Calculated properties

- lanthanum bismuth aluminum oxide La2BiAlO6 (space group R-3, #148): GGA-PBE a 5.958 angstrom, c lattice constant 13.81 angstrom, crystallographic density D_x 7.156 g/cm3, avg. NN distance r_NN 2.084 angstrom, mean La–neighbor distance (6 nearest neighbors) 2.504 angstrom
- cubic MnZrF6, Sc at the Zr position, 1 in 4: GGA-PBEsol a 8.114 angstrom, ⟨d⟩ from the doped site to its 6 NNs 2.054 angstrom, change in cell volume per atom -3.518 %
- Co3NiFe4 intermetallic (space group Im-3m, #229), Zn at the Ni position, 1 in 4: GGA-PBE a 5.703 angstrom, ⟨d⟩ from the doped site to its 8 NNs 2.498 angstrom, change in cell volume per atom 0.465 %
- lead tin selenide Pb4SnSe5 (space group R-3m, #166): GGA-PBEsol a 4.293 angstrom, c lattice constant 52.61 angstrom
- Ti2WSi6 (space group C222): GGA-PBEsol a 4.676 angstrom, cell length b 8.093 angstrom, c lattice constant 6.482 angstrom
- IrPd2 intermetallic (space group P-3m1, #164): GGA-PBE a 2.766 angstrom, c lattice constant 6.763 angstrom
- tetragonal scheelite BiVO4 (space group I41/a, #88), Hf at the Bi position, 1 in 4: r²SCAN a 5.064 angstrom, c lattice constant 11.31 angstrom, ⟨d⟩ from the doped site to its 8 NNs 2.236 angstrom, change in cell volume per atom -4.892 %
- As1 Ga4 In2 Sb5 (space group Pm, #6): r²SCAN a 7.587 angstrom, cell length b 4.387 angstrom, c lattice constant 10.78 angstrom, conventional unit cell angle β 90.05 degrees
- tantalum tungsten telluride TaWTe4 (space group P-6m2, #187), Sb at the W position, 1 in 4: rev-vdW-DF2 a 3.696 angstrom, c lattice constant 13.72 angstrom, ⟨d⟩ from the doped site to its 6 NNs 2.961 angstrom, change in cell volume per atom 3.269 %
- TaMo4 intermetallic (space group I4/m, #87): LDA a 7.026 angstrom, c lattice constant 3.141 angstrom, crystallographic density D_x 12.10 g/cm3, avg. NN distance r_NN 2.709 angstrom, shortest interatomic distance 2.702 angstrom
- Hf4S5Se3 (space group Cm): r2SCAN+D3(BJ) a 13.55 angstrom, cell length b 3.668 angstrom, c lattice constant 12.69 angstrom, crystallographic density D_x 6.572 g/cm3, avg. NN distance r_NN 2.557 angstrom, conventional unit cell angle β 117.1 degrees
- B2 CsCl: GGA-PBEsol a 4.068 angstrom, crystallographic density D_x 4.152 g/cm3, avg. NN distance r_NN 3.523 angstrom, mean Cl–neighbor distance (8 nearest neighbors) 3.523 angstrom; vs expt.: a = 4.12 Å (CsCl type, from d-spacing of (100), powder X-ray diffraction), density = 3.988 g/cm³ (CsCl type)
- FeIn2S4 (space group I41/amd), Cr substituting for Fe, 1 in 4: GGA-PBE a 7.556 angstrom, c lattice constant 10.71 angstrom, ⟨d⟩ from the doped site to its 4 NNs 2.388 angstrom, change in cell volume per atom 0.700 %
- W2NbS4Se2 (space group Cm), Cl substituting for S (site 3 of 4), 25% Cl: PBE+D3(BJ) a 12.60 angstrom, cell length b 3.240 angstrom, c lattice constant 9.641 angstrom, ⟨d⟩ from the doped site to its 3 NNs 2.493 angstrom, change in cell volume per atom 1.342 %
- SrRuO3 (space group I4/mcm): GGA-PBEsol a 5.489 angstrom, c lattice constant 7.910 angstrom, crystallographic density D_x 6.597 g/cm3, avg. NN distance r_NN 2.086 angstrom, mean Sr–neighbor distance (12 nearest neighbors) 2.770 angstrom; vs expt.: SrRuO3 (orthorhombic perovskite, Pnma): density = 6518 kg/m³, or 6.518 g/cm³
- B1 Ba1 Cu1 La1 O5 (space group P4bm, #100), Ag at the Cu position, 1 in 4: GGA-PBEsol a 5.579 angstrom, c lattice constant 7.533 angstrom, ⟨d⟩ from the doped site to its 4 NNs 2.095 angstrom, change in cell volume per atom 2.270 %
- Ge1 Pd6 Si2 (space group P31m, #157), Li at the Pd position (11-fold site), 1 in 18: GGA-PBEsol a 6.564 angstrom, c lattice constant 3.413 angstrom, ⟨d⟩ from the doped site to its 11 NNs 2.780 angstrom, change in cell volume per atom -0.104 %
- Ge2 Si1 Sn1 (space group Pmn21, #31), In at the Sn position, 1 in 8: GGA-PBEsol a 4.065 angstrom, cell length b 8.248 angstrom, c lattice constant 5.856 angstrom, ⟨d⟩ from the doped site to its 4 NNs 2.602 angstrom, change in cell volume per atom -0.221 %
- α-SnO (space group P4/nmm, #129): PBE+D3(BJ) a 3.838 angstrom, c lattice constant 4.746 angstrom, crystallographic density D_x 6.401 g/cm3, avg. NN distance r_NN 2.243 angstrom, average spacing between neighboring layers 4.746 angstrom; vs expt.: a = 3.79, c = 4.83 Å (romarchite), density = 6.446 g/cm³ (tetragonal, 273 K)
- Ge5 Sn3 (space group Pm, #6), Ga at the Sn position (site 3 of 3), 16.7% Ga: GGA-PBEsol a 6.951 angstrom, cell length b 4.166 angstrom, c lattice constant 7.252 angstrom, ⟨d⟩ from the doped site to its 4 NNs 2.480 angstrom, change in cell volume per atom -3.008 %
- SiO2 (space group I-4): GGA-PBE a 8.839 angstrom, c lattice constant 5.061 angstrom, crystallographic density D_x 2.019 g/cm3, avg. NN distance r_NN 1.635 angstrom, shortest interatomic distance 1.633 angstrom; vs expt.: SiO2 (amorphous, fused quartz fiber): density = 2.2 g/cm³
- Al5 Ga3 Se4 Te4, 2D form: GGA-PBEsol a 7.795 angstrom, cell length b 13.51 angstrom, thickness d from the bottommost to the topmost atom 4.987 angstrom
- CuI (space group P3m1): PBE+D3(BJ) a 4.077 angstrom, c lattice constant 21.23 angstrom, crystallographic density D_x 6.208 g/cm3, avg. NN distance r_NN 2.592 angstrom, average spacing between neighboring layers 7.077 angstrom; vs expt.: CuI (marshite, F-43m): density = 5.68 g/cm³ (measured specific gravity)
- Zr2CSn MAX phase, B at the C position, 1 in 8: r²SCAN a 3.390 angstrom, c lattice constant 14.66 angstrom, ⟨d⟩ from the doped site to its 6 NNs 2.352 angstrom, change in cell volume per atom 0.885 %